Calculated properties

a 4-atom Nb cluster on bare monoclinic HfO2(-111), unreacted with the surface by r²SCAN+rVV10 (remark: this method missed its lab check) → heaped or upright form energy, taken relative to the flat-lying form 0.41 eV
Mn_4/CoSi2(111) (bare, Si-Co-Si-terminated), unreacted with the surface by r²SCAN+rVV10 (remark: this method missed its lab check; the flat form isn't level) → heaped or upright form energy, taken relative to the flat-lying form 3.58 eV